Calculated properties

wurtzite GaN, Co$_{\mathrm{Ga}}$, charge +1, spin 5/2, about C3v symmetry, nucleus: Ga with 4 N at 1.94 to 1.99 Å, 3.2 Å from the atom with the most spin, mean of 3 alike / r2SCAN on HSE06 geometries / C$_{Q}$(⁶⁹Ga): 16.1 MHz / Voronoi spin population of the atom: 0.011 electrons